Computed values

ScSbSe (P4/nmm, tetragonal), +1.5% uniaxial strain along [001]
functional: DFT (LDA)
volume: 23.0 Å^3/atom

Rh2PdAl3 (P4/mmm, tetragonal)
functional: PET-OMAD-S (machine-learned potential)
volume: 13.4 Å^3/atom

Lu2MoO6 (I-42m, tetragonal)
functional: DFT-PBEsol
volume: 13.3 Å^3/atom

HfSe2 (R-3m, rhombohedral), +1.5% biaxial strain in the (0001) plane
functional: rev-vdW-DF2
volume: 26.4 Å^3/atom

Pd4InGaAl4 (C2/m), -2% uniaxial strain along [001]
functional: DFT (r2SCAN)
volume: 16.6 Å^3/atom

MgHgZn2Te4 (I-4, tetragonal)
functional: DFT (r2SCAN)
volume: 31.4 Å^3/atom

PbSnS2 (P21/m, monoclinic)
functional: rVV10
volume: 26.4 Å^3/atom

InAl2GaPSb3 (Cm, monoclinic)
functional: hybrid DFT (HSE06)
volume: 28.1 Å^3/atom

BaInSb (P3m1, trigonal)
functional: DFT-PBEsol
volume: 34.9 Å^3/atom

Zn5SSe4 (I-4m2, tetragonal)
functional: DFT (r2SCAN)
volume: 22.1 Å^3/atom

TaNbMo10 (C2/m)
functional: DFT (r2SCAN)
volume: 16.0 Å^3/atom

Mg2CdZn3Te6 (P3m1, trigonal)
functional: MACE-MPA-0 (machine-learned potential)
volume: 25.7 Å^3/atom

PtAu2 (C2/m)
functional: DFT-PBEsol
volume: 16.3 Å^3/atom

Cs2MgI2Cl2 (I4/mmm, tetragonal), -2.25% uniaxial strain along [100]
functional: r2SCAN+D3(BJ)-ATM
volume: 36.3 Å^3/atom

Pt3Cd (P4/mmm, tetragonal)
functional: DFT-PBEsol
volume: 15.8 Å^3/atom

RhNi2Mg3 (P4/mmm, tetragonal)
functional: TM
volume: 13.9 Å^3/atom